Computed values

[r2SCAN+rVV10] Cl-covered Ge(001)-2×1, reaction P(SiH3)3(g) + Cl* → P(SiH3)2* + SiH3Cl(g) (exchange with a surface group; the two bonds swap partners) at a surface Sn atom next to Ge, lateral cell area of 2.56 nm²: length of the new P-Sn bond in the product = 2.51 Å